Calculated properties

Formula & System & Theory & Remark & E$_{ads}$ of the molecule (negative = bound) [eV] \\
\hline
bare Cu(111) & (cyclopentadienyl)tris(dimethylamido)hafnium adsorbed on a full inhibitor layer of CF3COOH (bound by CF3COOH → C2O2F3* + ½ H2; 6.1 per nm²), less one molecule per cell,, 1.48 nm² cell & rev-vdW-DF2//r2SCAN+rVV10 & not checked against measurements; the adsorbed precursor is ionized, so this holds only at about one per cell & -0.95 \\
amorphous SiO$_2$ surface bearing 4.1 OH groups per nm² & bis(tert-butylimido)bis(dimethylamido)molybdenum adsorbed on a full inhibitor layer of acetic acid (bound by AcOH + OH* → C2H3O2* + H2O; 3.4 per nm²), 1.45 nm² cell & optB88-vdW//r2SCAN+rVV10 & not checked against measurements; one patch of a glass that a learned potential made; the slab has a lower form & -1.18 \\
bare Mo(110) & bis(tert-butylimido)bis(dimethylamido)molybdenum adsorbed on a full inhibitor layer of trimethoxy(propyl)silane (bound by Si(nPr)(OMe)3 → SiC5H13O2* + CH2O* + ½ H2; 2.0 per nm²), less one molecule per cell,, 1.54 nm² cell & rev-vdW-DF2//r2SCAN+rVV10 & not checked against measurements; it binds more strongly between the inhibitors & -1.05 \\
chlorinated ($\bar{1}$11) surface of monoclinic HfO$_2$ with terminal and bridging Cl coverages of 2.3 and 6.9 nm⁻², respectively & HfCl4 adsorbed, 1.31 nm² cell & r2SCAN+rVV10 & not checked against measurements; includes the strain of a crowded layer & -0.54 \\
bare TiN(100) & dicarbonyl(methylcyclopentadienyl)(nitrosyl)molybdenum adsorbed on a full inhibitor layer of acetylacetone (enol) (bound by Hacac → C5H7O2* + ½ H2; 3.4 per nm²), 1.78 nm² cell & r2SCAN+rVV10 & not checked against measurements; its electronic state is in doubt & -0.54 \\
Mo(cht)(CO)$_2$* on a-Si$_3$N$_4$ (4.3 NH$_2$ and 4.3 NH per nm²), formed via Mo(cht)(CO)$_3$ → Mo(cht)(CO)$_2$* + CO & H2 adsorbed, 1.16 nm² cell & HSE06-D3(BJ)//r2SCAN+rVV10 & not checked against measurements; one patch of a glass that a learned potential made; the slab has a lower form & -0.09 \\
amorphous TiO2 with 4.1 OH per nm² & bis(ethylcyclopentadienyl)ruthenium adsorbed on a full inhibitor layer of acetylacetone (enol) (bound by Hacac + OH* → C5H7O2* + H2O; 2.0 per nm²), less one molecule per cell,, 1.46 nm² cell & rev-vdW-DF2//r2SCAN+rVV10 & not checked against measurements; one patch of a glass that a learned potential made & -0.86 \\
clean ruthenium (0001) surface & tetrakis(dimethylamido)hafnium adsorbed on a full inhibitor layer of butylamine (bound by BuNH2 → C4H10N* + ½ H2; 2.5 per nm²), less one molecule per cell,, 1.57 nm² cell & optB88-vdW//r2SCAN+rVV10 & not checked against measurements & -1.54 \\
clean tungsten (110) surface & H2O adsorbed on a full inhibitor layer of (dimethylamino)trimethylsilane (bound by SiMe3(NMe2) → SiC5H14N* + ½ H2; 2.0 per nm²), 1.48 nm² cell & r2SCAN+rVV10 & this method missed its lab check on layers' densities and losses & -0.33 \\
amorphous Al$_2$O$_3$ surface bearing 7.2 OH groups per nm² & H2 adsorbed on a full inhibitor layer of ethanol (bound by EtOH + OH* → C2H5O* + H2O; 5.4 per nm²), 1.11 nm² cell & r2SCAN+rVV10 & this method missed its lab check on layers' densities and losses; one patch of a glass that a learned potential made; the reference surface relaxed to a lower form; the slab has a lower form & -0.07 \\
w-CoO(0001) with a bridging OH density of 5.7 × 10¹⁴ cm⁻² (Co native oxide model) & (cyclopentadienyl)trimethoxohafnium adsorbed, 1.40 nm² cell & optB88-vdW//r2SCAN+rVV10 & not checked against measurements; includes a rearrangement of the surface; this method nearly closes the oxide's gap & -2.20 \\